intermediate complex in the ligand exchange TiBr4 + BH3 → TiHBr3 + BH2Br in the gas phase, singlet state, old and new bonds both present
functional: ωB97X-D3(BJ)
scissile Ti–Br bond distance: 2.62 Å
Mayer bond order for the titanium–bromine bond that undergoes cleavage in the reaction: 0.53
scissile B–H bond distance: 1.25 Å
Mayer bond order for the boron–hydrogen bond that undergoes cleavage in the reaction: 0.70
Ti–H separation for the bond created by the reaction: 1.97 Å
Mayer bond order of the Ti–H bond formed in the reaction: 0.26